DFT results

The band of the bend of NH bonded to Hf and N (mixed with the rock of CH3 bonded to N; the higher in wavenumber of 2 such; one mode per cell) at the reacting site after the step O-HfCl3* + Me2NNH2 → O-HfCl2(NHNMe2)* + HCl (earlier: HfCl4 binds at O-H and loses Cl as HCl) on hydroxylated (101) face of α-cristobalite SiO2 with 4.9 OH nm⁻² present as single silanols (1.6 nm² cell) was studied in GGA-PBEsol (remark: not checked against measurements; the product may have lower forms), where its infrared intensity I⊥ (per cell, field perpendicular to the surface plane) equals 0.4 km/mol.